Computed values

When a surface Zn atom (bonded to 3 O; 3.0 Å below the surface's top heavy atom) of pristine am-InGaZnO4 surface is calculated with PBEsol ΔSCF on r²SCAN+rVV10 geometries (remark: its lab check passed, but had no case like this; one small patch, and a learned potential made the glass), the Zn 2p3/2 chemical shift referenced to the substrate's own Zn 2p3/2 line is 0.36 eV. We ran RPBE on regular In-O bond near the a-Al2O3/a-InGaZnO4 interface (3.3 Å into the amorphous InGaZnO4 from interface 2, total charge 0, reaction: In-O + H2 → In-H + H-O) (remark: one path at one site in one model; may include a change elsewhere in the stack; the products have a lower arrangement; not checked against measurements) and found that its reverse activation energy is 0.11 eV and its reaction energy ΔEr (EFS − EIS) is 0.90 eV.